compound, system, functional, remark, NQCC C_Q for Ga-71 [MHz], electric field gradient asymmetry parameter
InGaZnO4 in the amorphous state, "Ga atom (bonded to 4 O; to 5 O without the defect; 2.45 Å from the defect) at interstitial H (charge +1; as a hydroxyl; nearest metals Ga at 2.4 Å, Zn at 2.6 Å, Ga at 2.6 Å, Ga at 3.1 Å and Zn at 3.1 Å)", r2SCAN, "such values missed their lab check; a learned potential made the glass; the sign means little, as η is near 1", 16.2, 0.93